Calculated properties

When gaseous WCl5(OEt) (name: pentachloro(ethoxo)tungsten) is calculated with G0W0@ωB97X-D3(BJ)//ωB97X-D3(BJ) (remark: not checked against measurements), the binding energy of occupied level 7 counted down from the HOMO, degenerate levels counted once is 13.6 eV, the binding energy of occupied level 8 counted down from the HOMO, degenerate levels counted once is 14.0 eV, the binding energy of occupied level 9 counted down from the HOMO, degenerate levels counted once is 14.1 eV, the binding energy of occupied level 10 counted down from the HOMO, degenerate levels counted once is 14.5 eV, the binding energy of occupied level 11 counted down from the HOMO, degenerate levels counted once is 14.7 eV and the binding energy of occupied level 12 counted down from the HOMO, degenerate levels counted once is 14.8 eV.